Computed values

the gas-phase reaction SiH2I2 + NH3 → SiH2I(NH2) + HI
functional: PBE0-D3(BJ)
magnitude of the transition state's imaginary frequency: 388 cm-1
N-H distance in the transition state (breaking bond): 1.398 Å
Si-I distance in the transition state (breaking bond): 4.049 Å
I-H distance in the transition state (forming bond): 1.819 Å
Si-N distance in the transition state (forming bond): 1.769 Å

alpha-GeSe (Pnma, No. 62), hydrogen substituting for selenium (H_Se)
functional: r2SCAN+rVV10 with HSE06 band edges
remark: this method missed its lab check
transition level above valence band (+1/-1): 0.73 eV
transition level below conduction band (+1/-1): 0.63 eV

antipolar Pbca-ZrO2 with 9.38% of the host cations replaced by beryllium and 4.69% of the oxygen sites left vacant to compensate, fully relaxed, single Zr29Be3O61 SQS
functional: r²SCAN
remark: not checked against measurements
shortest edge of the pseudocubic cell: 5.078 Å
middle edge of the pseudocubic cell: 5.101 Å
longest edge of the pseudocubic cell: 5.228 Å

pair of neutral Hf and Pb atoms in vacuum, lowest electronic state found, relative to the separated-atom limit
functional: scalar-relativistic r2SCAN
remark: not checked against measurements; lacks spin-orbit coupling, which matters here
interaction energy (2 Å apart): 3.561 eV
interaction energy (2.2 Å apart): 0.018 eV
interaction energy (2.4 Å apart): -1.412 eV